## InGaZnO<sub>4</sub> (amorphous, low density, 5.24 g/cm³), O atom (bonded to 2 In and 2 Zn at 1.98 to 2.27 Å), quenched, defect-free, sample ID 8
LAK on r²SCAN geometries results
remark: such values missed their lab check; a learned potential made the glass
C_Q(¹⁷O): -1.59 MHz